At the PBEsol level, YAlGeO$_5$ in Pbam, #55 (+3% biaxial strain in the (010) plane) shows a calculated smallest direct gap of 3.810 eV.
According to B1WC, Ga$_2$AlN$_2$P in Imm2, #44 (-0.5% biaxial strain in the (010) plane) has a calculated smallest direct gap of 1.264 eV and a median of the energy distribution of optical transitions of 7.052 eV.
At the HSE06 level, Li$_2$Si$_3$O$_7$ in Pbcm, #57 (+1.6% uniaxial strain along [100]) shows a calculated smallest direct gap of 7.209 eV, an elastic strain energy of 0.849 meV per atom and a stress along the uniaxial loading direction (positive for tension) of 1.413 GPa.
At the B3LYP level, C17H15NO4 in P1 (-1% biaxial strain in the (001) plane) shows a calculated smallest direct gap of 3.707 eV.
According to HSE06, Pb4Sn2Se5Te in P3m1 (+2.4% shear strain between [1-100] and [11-20]) has a calculated smallest direct gap of 0.328 eV.
According to LDA, C$_6$N$_4$ in P2$_1$/c, #14 has a calculated smallest direct gap of 1.546 eV.
At the HSE06+D3(BJ) level, C4H6 in C2/m shows a calculated smallest direct gap of 6.291 eV.
At the RS-DDH level, O in C2/m (at 1.5 GPa) shows a calculated smallest direct gap of 2.548 eV.
According to r2SCAN0, In$_6$GaAs$_7$ in R3, #146 has a calculated smallest direct gap of 1.338 eV.
At the LDA level, GeS$_2$ in P4$_2$/nmc, #137 (+1% uniaxial strain along [001]) shows a calculated smallest direct gap of 1.295 eV.
At the DD-RSH-CAM level, C$_7$H$_6$N$_4$S in P-1, #2 (at 1.5 GPa) shows a calculated smallest direct gap of 4.077 eV.
At the HSE06 level, ordered In$_{0.625}$Ga$_{0.25}$Al$_{0.125}$N in P3m1, #156 (+1.12% shear strain between [1-100] and [11-20]) shows a calculated smallest direct gap of 1.254 eV, an elastic strain energy of 0.395 meV per atom and a τ$_{shear}$ of 0.812 GPa.